First-principles data

| Formula | Space group | System | experimental value | Method | Result |
|---|---|---|---|---|---|
| Hf3B4Se | P-6m2 | spin-orbit: if heavy | - | the bands' velocities (r2SCAN, with PBEsol's spin-orbit correction) | r2SCAN plasma frequency 3.32 eV |
| LiMg3PtAg3 | R-3m | spin-orbit: if heavy | - | the bands' velocities (r2SCAN, with PBEsol's spin-orbit correction) | r2SCAN plasma frequency 6.73 eV |
| Co2Al9 | P21/c | - | - | DFT-r2SCAN | r2SCAN plasma frequency 3.17 eV; electrical resistivity of a square nanowire 8 nm wide at 300 K (r2SCAN) 41.7 micro-ohm cm; electrical resistivity due to phonon scattering at 77 K, calculated with Ziman's formula and the r2SCAN functional 2.55 micro-ohm cm; τ_Drude (300 K, r2SCAN) 17.5 fs; temperature coefficient of resistivity (TCR) due to electron-phonon scattering at 300 K, calculated with r2SCAN 0.403 % per K; resistivity ratio of the least conductive to the most conductive direction at the r2SCAN level 2.73 |
| Pd2AgHg | P4/mmm | - | - | the bands' velocities (r2SCAN, with PBEsol's spin-orbit correction) | r2SCAN plasma frequency 6.00 eV |
| HoNiP | P63/mmc | - | - | DFT-r2SCAN | r2SCAN plasma frequency 3.62 eV; electrical resistivity of a square nanowire 8 nm wide at 300 K (r2SCAN) 43.1 micro-ohm cm; electrical resistivity due to phonon scattering at 77 K, calculated with Ziman's formula and the r2SCAN functional 4.19 micro-ohm cm; τ_Drude (300 K, r2SCAN) 12.8 fs; phonon-limited temperature coefficient of resistivity α (300 K) 0.375 % per K; resistivity ratio of the least conductive to the most conductive direction at the r2SCAN level 1.56 |
| ThB2C | R-3m | spin-orbit: if heavy | - | the bands' velocities (r2SCAN, with PBEsol's spin-orbit correction) | r2SCAN plasma frequency 3.93 eV |
| Mg2PtCu | Fm-3m | spin-orbit: if heavy | - | the bands' velocities (r2SCAN, with PBEsol's spin-orbit correction) | r2SCAN plasma frequency 7.44 eV |
| potassium metal (K) | P63/mmc | - | K (Im-3m): plasma energy = 3.84 eV (300 K, extrapolated from infrared, Drude fit from infrared) | DFT-r2SCAN | r2SCAN plasma frequency 4.24 eV; electrical resistivity of a square nanowire 8 nm wide at 300 K (r2SCAN) 29.4 micro-ohm cm; electrical resistivity due to phonon scattering at 77 K, calculated with Ziman's formula and the r2SCAN functional 0.78 micro-ohm cm; τ_Drude (300 K, r2SCAN) 79.5 fs; temperature coefficient of resistivity (TCR) due to electron-phonon scattering at 300 K, calculated with r2SCAN 0.339 % per K; resistivity ratio of the least conductive to the most conductive direction at the r2SCAN level 1.03 |
| Mg4RhPt | I422 | spin-orbit: if heavy | - | the bands' velocities (r2SCAN, with PBEsol's spin-orbit correction) | r2SCAN plasma frequency 5.63 eV |
| Hf3C2O | C2/m | - | - | DFT-r2SCAN | r2SCAN plasma frequency 4.60 eV; electrical resistivity of a square nanowire 8 nm wide at 300 K (r2SCAN) 28.0 micro-ohm cm; electrical resistivity due to phonon scattering at 77 K, calculated with Ziman's formula and the r2SCAN functional 2.52 micro-ohm cm; τ_Drude (300 K, r2SCAN) 9.5 fs; phonon-limited temperature coefficient of resistivity α (300 K) 0.438 % per K; resistivity ratio of the least conductive to the most conductive direction at the r2SCAN level 2.01 |
| La3Pd7Au2 | P4/mmm | spin-orbit: if heavy | - | the bands' velocities (r2SCAN, with PBEsol's spin-orbit correction) | r2SCAN plasma frequency 3.78 eV |
| Zr6C5N | C2/m | - | - | DFT-r2SCAN | r2SCAN plasma frequency 4.26 eV; electrical resistivity of a square nanowire 8 nm wide at 300 K (r2SCAN) 42.6 micro-ohm cm; electrical resistivity due to phonon scattering at 77 K, calculated with Ziman's formula and the r2SCAN functional 0.91 micro-ohm cm; τ_Drude (300 K, r2SCAN) 16.6 fs; phonon-limited temperature coefficient of resistivity α (300 K) 0.508 % per K; resistivity ratio of the least conductive to the most conductive direction at the r2SCAN level 1.07 |
| Ni9In7Ga2 | P6/mmm | - | - | DFT-r2SCAN | r2SCAN plasma frequency 4.89 eV; electrical resistivity due to phonon scattering at 77 K, calculated with Ziman's formula and the r2SCAN functional 1.70 micro-ohm cm; τ_Drude (300 K, r2SCAN) 19.6 fs; temperature coefficient of resistivity (TCR) due to electron-phonon scattering at 300 K, calculated with r2SCAN 0.359 % per K; resistivity anisotropy ρ_max/ρ_min 5.94; phonon-limited resistivity along the most conductive direction at 300 K 4.64 micro-ohm cm |
| Sc3P2Te | P63/mmc | spin-orbit: if heavy | - | the bands' velocities (r2SCAN, with PBEsol's spin-orbit correction) | r2SCAN plasma frequency 3.04 eV |
| TaNbC | P3m1 | spin-orbit: if heavy | - | the bands' velocities (r2SCAN, with PBEsol's spin-orbit correction) | r2SCAN plasma frequency 2.89 eV |
| Zr3C2Te | P63/mmc | spin-orbit: if heavy | - | the bands' velocities (r2SCAN, with PBEsol's spin-orbit correction) | r2SCAN plasma frequency 2.97 eV |
| Rh2Te | I4/mmm | spin-orbit: if heavy | - | the bands' velocities (r2SCAN, with PBEsol's spin-orbit correction) | r2SCAN plasma frequency 4.69 eV |
| Sm3Pd4As4 | Immm | - | - | DFT-r2SCAN | r2SCAN plasma frequency 2.75 eV; electrical resistivity of a square nanowire 8 nm wide at 300 K (r2SCAN) 68.5 micro-ohm cm; electrical resistivity due to phonon scattering at 77 K, calculated with Ziman's formula and the r2SCAN functional 16.83 micro-ohm cm; τ_Drude (300 K, r2SCAN) 8.0 fs; temperature coefficient of resistivity (TCR) due to electron-phonon scattering at 300 K, calculated with r2SCAN 0.345 % per K; resistivity ratio of the least conductive to the most conductive direction at the r2SCAN level 4.00 |
| TaNi2TeSe | Pnma | - | - | DFT-r2SCAN | r2SCAN plasma frequency 2.89 eV; electrical resistivity of a square nanowire 8 nm wide at 300 K (r2SCAN) 54.8 micro-ohm cm; electrical resistivity due to phonon scattering at 77 K, calculated with Ziman's formula and the r2SCAN functional 13.83 micro-ohm cm; τ_Drude (300 K, r2SCAN) 8.0 fs; temperature coefficient of resistivity (TCR) due to electron-phonon scattering at 300 K, calculated with r2SCAN 0.351 % per K; resistivity anisotropy ρ_max/ρ_min 47.32 |
| Sc5SiTe5 | C2/m | - | - | the bands' velocities (r2SCAN, with PBEsol's spin-orbit correction) | r2SCAN plasma frequency 2.51 eV |
| LiPtAl2 | Fm-3m | spin-orbit: if heavy | - | the bands' velocities (r2SCAN, with PBEsol's spin-orbit correction) | r2SCAN plasma frequency 6.68 eV |
| Ti2TlC | R-3m | - | - | the bands' velocities (r2SCAN, with PBEsol's spin-orbit correction) | r2SCAN plasma frequency 3.77 eV |
| Hf3Be2C4 | R-3m | - | - | DFT-r2SCAN | r2SCAN plasma frequency 3.07 eV; electrical resistivity of a square nanowire 8 nm wide at 300 K (r2SCAN) 39.9 micro-ohm cm; electrical resistivity due to phonon scattering at 77 K, calculated with Ziman's formula and the r2SCAN functional 1.10 micro-ohm cm; τ_Drude (300 K, r2SCAN) 31.9 fs; phonon-limited temperature coefficient of resistivity α (300 K) 0.530 % per K; resistivity ratio of the least conductive to the most conductive direction at the r2SCAN level 3.12 |
| LaSnBi | Cmcm | spin-orbit: if heavy | - | the bands' velocities (r2SCAN, with PBEsol's spin-orbit correction) | r2SCAN plasma frequency 3.47 eV |
| Pt3B2 | R-3c | spin-orbit: if heavy | - | the bands' velocities (r2SCAN, with PBEsol's spin-orbit correction) | r2SCAN plasma frequency 4.75 eV |
| LiPtCu6 | Fm-3m | spin-orbit: if heavy | - | the bands' velocities (r2SCAN, with PBEsol's spin-orbit correction) | r2SCAN plasma frequency 5.22 eV |
| ScZr4Os5 | P4/m | - | - | the bands' velocities (r2SCAN, with PBEsol's spin-orbit correction) | r2SCAN plasma frequency 4.70 eV |
| Tb2MgGe2 | P4/mbm | - | - | DFT-r2SCAN | r2SCAN plasma frequency 2.68 eV; electrical resistivity of a square nanowire 8 nm wide at 300 K (r2SCAN) 44.5 micro-ohm cm; electrical resistivity due to phonon scattering at 77 K, calculated with Ziman's formula and the r2SCAN functional 6.26 micro-ohm cm; τ_Drude (300 K, r2SCAN) 17.6 fs; phonon-limited temperature coefficient of resistivity α (300 K) 0.359 % per K; resistivity ratio of the least conductive to the most conductive direction at the r2SCAN level 1.70 |